{"formula": "amorphous InGaZnO₄", "case": "In atom (with a share of the trapped electrons; neighbours O at 2.08, 2.21, 2.29 and 2.58 Å; nearest metal Ga at 2.59 Å; 3.55 Å from the defect) at interstitial H (charge -1; as a hydroxyl; nearest metals Zn at 2.4 Å, Zn at 2.5 Å, Ga at 2.5 Å, Ga at 2.5 Å and In at 2.8 Å)", "xc": "DFT (r2SCAN)", "remark": "not checked against measurements; a learned potential made the glass; metals trap two of the electrons, and in HSE06 such forms are almost never as stable as charge +1; without the cell's charged background, about 0.2 eV higher per unit of positive charge; with the core hole its sign may differ", "In 1s binding energy shift in the initial-state approximation, relative to the In mean in the pristine film [eV]": 0.41, "In 1s BE shift (initial state only, same atom, defective minus pristine) [eV]": 0.46}
{"formula": "α-cristobalite SiO₂(101) surface with 4.9 single silanol groups per nm²", "case": "Cl atom (in Cl3HOW; bonded to W; one of 2 alike) of the adsorbed product of the step O-WCl4* + H2O → O-WCl3(OH)* + HCl (earlier: WCl5 binds at O-H and loses Cl as HCl), coverage 0.61 per nm²", "xc": "HSE06 ΔSCF on r²SCAN+rVV10 geometries", "remark": "not checked against measurements; the product may have lower forms", "Cl 2p3/2 binding energy shift relative to Cl bonded to H in gas-phase HCl [eV]": -2.51}
{"formula": "the fcc Ir(111) / 7 atomic planes of N-terminated WC-type TaN(0001) / fcc Ir(111) junction", "case": "listed from the bottom up, matched at 16:13:16 surface cells, strained by up to 1.8%, each crystal's close-packed rows turned from the last one's by 14° then 14°, the two leads twinned", "xc": "DFT (r2SCAN)", "remark": "an idealized interface", "interfacial interlayer distance at the lower Ir/TaN interface [Å]": 1.84, "min. Ir-N interatomic distance, Ir/TaN (bottom interface) [Å]": 1.97, "min. Ir-Ta interatomic distance, Ir/TaN (bottom interface) [Å]": 3.03}
{"formula": "K₄Au₇Ge₂", "sg": "R3̄m", "case": "r2SCAN structure", "xc": "r²SCAN + Boltzmann transport with a constant mean free path", "remark": "this method missed its lab check", "Hall carrier density at 295 K from the absolute value of the average Hall coefficient [×10²² cm⁻³]": 0.620, "carrier Hall mobility normalised to a mean free path of 1 nm at 295 K [cm² V⁻¹ s⁻¹]": 2.37}